VMo, (001) film, about 12 Å thick ({100} on the underlying cubic axes), with Cr for the outermost Mo by PBEsol+SOC (remark: doubtful) -> calculated band-gap energy 0.00 eV
Mn₂CoS₂O₄ (Cm) by HSE12s -> calculated band-gap energy 0.00 eV